{"formula": "Bi2Ti2O7 (bismuth pyrotitanate)", "sg": "Fd-3m, cubic", "case": "(110) surface plane", "xc": "r²SCAN", "remark": "perhaps lowered by a distortion", "surface energy γ [J m-2]": 0.8}
{"formula": "Al2Ti5Si2N10", "sg": "P-3m1", "case": "(0001) surface", "xc": "r²SCAN", "surface energy γ [J m-2]": 0.1}
{"formula": "AlGeO2N", "sg": "Cc, monoclinic", "case": "(001) surface plane", "xc": "r²SCAN", "surface energy γ [J m-2]": 1.7}
{"formula": "HfZrRuPtSnTe", "sg": "Pmm2", "case": "(101) surface", "xc": "r²SCAN", "remark": "may be polar", "surface energy γ [J m-2]": 1.6}
{"formula": "Sn4SiTe5", "sg": "R3m, rhombohedral", "case": "(10-14) surface plane", "xc": "r²SCAN+rVV10", "surface energy γ [J m-2]": 0.4}
{"formula": "ZnNiYSi2", "sg": "I-4m2, tetragonal", "case": "(114) surface plane, spin-restricted", "xc": "PBEsol", "surface energy γ [J m-2]": 1.7}
{"formula": "CoReTh", "sg": "Imma, orthorhombic", "case": "(103) surface plane", "xc": "r²SCAN", "surface energy γ [J m-2]": 1.9}
{"formula": "GaInAg2Te2Se2", "sg": "Pc, monoclinic", "case": "(012) surface plane", "xc": "r²SCAN", "surface energy γ [J m-2]": 0.3}